First-principles data

Si dangling bond (backed by three C) with added OH near the interface of SiO2 on the polar faces of 4H-SiC (model 3), 0.7 Å into the 4H-SiC from interface 1, the Si face, (0001), of 4H-SiC against SiO2 / HISS (remark: one site in one model; the site was built around H, so may be tight; a lower structure may be missing; its depth differs with its charge; not checked against measurements) / passivation reaction energy (negative if exothermic) exchanging atoms with O2 molecules and H2 molecules (Fermi level at mid-gap of 4H-SiC): -5.30 eV / passivation reaction energy (negative if exothermic) from H₂O, releasing 1/2 H₂, Fermi level at mid-gap of 4H-SiC: -2.55 eV
SiO₂ on fully strained Si₀.₅Ge₀.₅(001) (a∥ = a_Si), Si dangling bond (backed by two Si and one Ge, a centre of the Pb family) with added OH near the interface, 0.9 Å into the Si0.5Ge0.5 from interface 1 / HISS (remark: one site in one model; the site was built around H, so may be tight; a lower structure may be missing; includes a wider rearrangement of the stack; not checked against measurements) / reaction energy for passivation exchanging atoms with gas-phase O₂ and H₂, Fermi level at mid-gap of Si₀.₅Ge₀.₅, exothermic negative: -4.75 eV / passivation energy ΔE_pass with H₂O as precursor and 1/2 H₂ as by-product (negative = exothermic), EF at midgap of Si₀.₅Ge₀.₅: -1.99 eV